We ran HSE06+rVV10 on r²SCAN+rVV10 geometries on one cobalt atom on an unsupported 1T-PtS2 monolayer with two sulfur vacancies, one on each side, at the closest possible distance (remark: not checked against measurements; the empty opening is metastable; assumes that the spin changes freely; leaving the opening costs more) and found that its barrier to pass through the sheet from where it lands is 0.45 eV.

We ran HSE06+rVV10 on r²SCAN+rVV10 geometries on one Pb atom on free-standing monolayer h-BN with a six-atom hole (one ring) (remark: not checked against measurements; leaving the opening costs more; this method shows no barrier at that structure) and found that its barrier to pass through the sheet from where it lands is -0.01 eV.

When single Hf atom on freestanding monolayer 1H-MoTe2 with an O_Te substitutional defect in the upper face is calculated with rev-vdW-DF2 on r²SCAN+rVV10 geometries (remark: not checked against measurements; the top is a crossing of two electronic states; the atom pulls one of the sheet's from its place; from below, a trap on the path costs more to leave; assumes that the spin changes freely), the barrier to pass through the sheet from where it lands (from above) is 3.95 eV and the barrier to pass through the sheet from where it lands (from below) is 0.11 eV.

We ran rev-vdW-DF2 on r²SCAN+rVV10 geometries on single Re atom on suspended single-layer 1H-WSe2 with one V_Se in the top face (remark: not checked against measurements; from below, a trap on the path costs more to leave; assumes that the spin changes freely; leaving the opening costs more) and found that its barrier to pass through the sheet from where it lands (from above) is 2.25 eV and its barrier to pass through the sheet from where it lands (from below) is 0.78 eV.